Calculated properties

The initial uptake of tricarbonyl(trimethylenemethane)ruthenium with no inhibitor on TiN(111), with a full layer of F in the places of the next N versus amorphous SiO2 with 4.1 OH per nm² (partial pressure of the precursor: 10 Pa) was studied in transition-state theory on rev-vdW-DF2//r2SCAN+rVV10 (no better than guessing on published processes) (remark: this method missed its lab check on sticking probabilities; first steps on ideal surfaces, not a film's selectivity; one patch of a glass that a learned potential made; the limits are for a further step that takes 1 s or no time; the reference surface relaxed to a lower form; the slab has a lower form; this approach missed its lab check on selectivity; uptake on F-covered TiN may be too high), where its lower limit of log10 of the uptake rate on F-covered TiN over that on SiO2 (250 °C) equals -11.1, its lower limit of log10 of the uptake rate on F-covered TiN over that on SiO2 (350 °C) equals -8.9, its upper limit of log10 of the uptake rate on F-covered TiN over that on SiO2 (250 °C) equals -8.7 and its upper limit of log10 of the uptake rate on F-covered TiN over that on SiO2 (350 °C) equals -4.8.